Calculated properties

We ran mBJ on ordered Mg0.4Zn0.6O (#160) (-2% uniaxial strain along [0001]) and found that its mean electron mass is 0.39 electron masses. When Cd2ZnCl6 (#12) (-0.8% biaxial strain in the (010) plane) is calculated with optB86b-vdW, the mean electron mass is 0.36 electron masses. We ran AM05 on HfSnO4 (#65) and found that its mean electron mass is 0.31 electron masses. We ran DFT-LDA on TiSiO4 (Cmmm) and found that its mean electron mass is 0.82 electron masses. When Ga4PNSb2 (#82) is calculated with r²SCAN, the mean electron mass is 0.10 electron masses. When Ga3AlN4 (Pm) (at 20 GPa) is calculated with GGA-PBEsol, the mean electron mass is 0.25 electron masses. We ran PW91 on SnSi3C4 (Cm) and found that its mean electron mass is 0.37 electron masses. When SrCaO2 (Pnma) is calculated with GGA-PBEsol, the mean electron mass is 0.41 electron masses. When Ge2SnSiO8 (Pmmm) (on the lattice of Hf2SnSiO8) is calculated with r²SCAN, the mean electron mass is 0.16 electron masses. When ordered W0.5Mo0.5STe (#8) (+0.75% biaxial strain in the (100) plane) is calculated with r²SCAN, the mean electron mass is 0.56 electron masses. When Zr2N2S (#194) (+3% uniaxial strain along [1-100]) is calculated with DFT-LDA, the mean electron mass is 0.44 electron masses. We ran GGA-PBEsol on ordered LiBr0.75Cl0.25 (#221) and found that its mean electron mass is 0.37 electron masses. We ran PBE+D3 on CO2 (Fddd) and found that its mean electron mass is 0.60 electron masses. We ran GGA-PBEsol on ordered Ba0.5Sr0.5ZrO3 (#123) (+1.6% uniaxial strain along [001]) and found that its mean electron mass is 0.48 electron masses. We ran GGA-PBE on ordered Hf0.5Zr0.5O2 (#115) (+2.25% shear strain between [110] and [001]) and found that its mean electron mass is 0.92 electron masses. When LiAgCO3 (#9) is calculated with LAK, the mean electron mass is 0.63 electron masses.